Computed values

Zr2CN (R-3m), (11-20) surface, 6.5 Å film | MACE-MPA-0 (machine-learned potential) | surface formation energy: 2.76 J/m2
trigonal SnRb₂F₆ (P3̄m1), (101̄0) facet, 5.4 Å thick layer | PBEsol (remark: doubtful: it includes the strain energy of another functional's geometry) | surface formation energy: 0.26 J/m2
rhombohedral AlScO₃ (R3c), (112̄0) facet, 10.2 Å thick layer | PBEsol (remark: doubtful: it includes the strain energy of another functional's geometry) | surface formation energy: 1.82 J/m2
Pb2SeTe (P4mm), (110) surface, 6.3 Å film | r²SCAN | surface formation energy: 0.15 J/m2
rhombohedral Bi, (0001) facet, 11.6 Å thick layer | PBEsol | surface formation energy: 0.29 J/m2 [experiment: Bi (phase not stated): mean surface energy = 0.55 J/m² (523 K)]
beta-Si3N4 (P63/m), (0001) surface, 7.3 Å film | PET-OMat-S (machine-learned potential) | surface formation energy: 2.72 J/m2 [experiment: Si3N4 (phase not stated): mean surface energy = 1.8 J/m² (clean powder surface)]
cubic Mn (Fm3̄m), (001) facet, 7.0 Å thick layer | LDA (remark: doubtful: it includes the strain energy of another functional's geometry) | surface formation energy: 3.93 J/m2
rhombohedral AlZnScO₄ (R3m), (112̄0) facet, 4.8 Å thick layer | MACE-MPA-0 (machine-learned potential) | surface formation energy: 1.23 J/m2
B20 CoSi (P2₁3), (001) facet, 6.6 Å thick layer | WC (remark: doubtful: it includes the strain energy of another functional's geometry) | surface formation energy: 2.33 J/m2
tetragonal AgNiMn₂ (P4/mmm), (110) facet, 4.1 Å thick layer | MACE-MPA-0 (machine-learned potential) | surface formation energy: 1.35 J/m2
alpha-cristobalite SiO2 (P41212), (001) surface, 7.1 Å film | PET-OMat-S (machine-learned potential) | surface formation energy: 1.90 J/m2 [experiment: SiO2 (phase not stated): mean surface energy = 0.3 J/m²]
InGaAlN3 (Cm), (010) surface, 8.1 Å film | PBE (remark: doubtful: it includes the strain energy of another functional's geometry) | surface formation energy: 1.67 J/m2
SnSiO4 (Pc), (010) surface, 16.0 Å film | LAK (remark: doubtful: it includes the strain energy of another functional's geometry) | surface formation energy: 0.93 J/m2
TiN, (110) facet, 10.4 Å thick layer | PW91 (remark: doubtful: it includes the strain energy of another functional's geometry) | surface formation energy: 2.68 J/m2
cubic ZrN, (110) facet, 19.3 Å thick layer | r²SCAN | surface formation energy: 2.80 J/m2
tetragonal AgO₄I (I4̄2m), (110) facet, 3.7 Å thick layer | SevenNet-l3i5 (machine-learned potential) | surface formation energy: 0.09 J/m2
monoclinic ordered AlP₀.₂₅As₀.₇₅ (Cm), (010) facet, 4.0 Å thick layer | PBE | surface formation energy: 0.59 J/m2
wurtzite ZnSe (P6₃mc), (101̄0) facet, 7.0 Å thick layer | PBEsol+D3(BJ) (remark: doubtful: it includes the strain energy of another functional's geometry) | surface formation energy: 0.68 J/m2 [experiment: ZnSe (F-43m): surface energy = 0.6 J/m² ((110) face, fracture energy, fracture experiments)]
tetragonal Pb₃S₂Se (I4/mmm), (110) facet, 12.2 Å thick layer | PET-OMAD-S (machine-learned potential) | surface formation energy: 0.20 J/m2
rock salt KF, (001) facet, 10.6 Å thick layer | PBEsol | surface formation energy: 0.19 J/m2
mitrofanovite Pt₃Te₄, (101̄1) facet, 10.4 Å thick layer | PBE | surface formation energy: 0.68 J/m2
B20 CrSi, (001) facet, 11.4 Å thick layer | PBE (remark: doubtful: it includes the strain energy of another functional's geometry) | surface formation energy: 2.21 J/m2
orthorhombic GaScO₃ (Pnma), (100) facet, 5.4 Å thick layer | CHGNet 0.3.0 (machine-learned potential) | surface formation energy: 0.93 J/m2
trigonal CuAg (P3m1), (112̄0) facet, 5.5 Å thick layer | LDA (remark: doubtful: it includes the strain energy of another functional's geometry) | surface formation energy: 1.46 J/m2
hcp Ru (P63/mmc), (10-10) surface, 9.4 Å film | LDA (remark: doubtful: it includes the strain energy of another functional's geometry) | surface formation energy: 3.55 J/m2
rhombohedral NbTaCN (R3̄m), (112̄0) facet, 6.3 Å thick layer | r²SCAN (remark: doubtful: it includes the strain energy of another functional's geometry) | surface formation energy: 2.91 J/m2
monoclinic TiGeSi (C2/c), (100) facet, 10.6 Å thick layer | r²SCAN | surface formation energy: 1.67 J/m2
MgCd2S3 (Imm2), (010) surface, 6.1 Å film | PBEsol | surface formation energy: 0.48 J/m2
baddeleyite-type NbNO (P21/c), (001) surface, 7.6 Å film | LDA (remark: doubtful: it includes the strain energy of another functional's geometry) | surface formation energy: 1.90 J/m2
tetragonal ordered Nb₀.₅Ta₀.₅C (P4/mmm), (110) facet, 11.2 Å thick layer | PET-MAD-S 1.6 (machine-learned potential) | surface formation energy: 1.47 J/m2
monoclinic ordered W₀.₅Mo₀.₅Si₂ (C2/m), (100) facet, 15.7 Å thick layer | PBE | surface formation energy: 2.40 J/m2
PdSeS (P21/c), (010) surface, 5.8 Å film | PBEsol | surface formation energy: 0.42 J/m2